DFT results

- rhombohedral NbRh3Pd2 (R3m, rhombohedral): DFT-r2SCAN magnetization M 0.0 μB/atom
- trigonal In2Hf2Ta2N3 (P-3m1, trigonal): DFT-r2SCAN magnetization M 0.0 μB/atom
- hexagonal RbAl6Si2F27 (P63/mmc, hexagonal): DFT-r2SCAN magnetization M 0.0 μB/atom
- monoclinic Li2ZnGaAlS5 (C2, monoclinic): HSEsol magnetization M 0.0 μB/atom